compound	space group	case	method	result
MgSc6Cu5	Cmmm	neutral Cu vacancy (site 3 of 3), 36-atom cell	HSE12	density of states within about 0.4 eV of the Fermi energy 0.495 states/eV per atom
Sc$_{3}$ZnAl$_{2}$	P4/mmm, #123	Li$_{\mathrm{Zn}}$ center, 1 of 4 replaced	OFR2	density of states within about 0.4 eV of the Fermi energy 0.588 states/eV per atom
ZrMo$_{2}$VS$_{8}$	Imm2, #44	-	DFT (PBEsol)	density of states within about 0.4 eV of the Fermi energy 0.270 states/eV per atom; spin polarisation in the vicinity of the Fermi level 32.65 %; maximum atom-resolved spin moment 1.087 μ_B
Yb$_{2}$SnGe$_{2}$	P4/mbm, #127	-	HISS	density of states within about 0.4 eV of the Fermi energy 0.314 states/eV per atom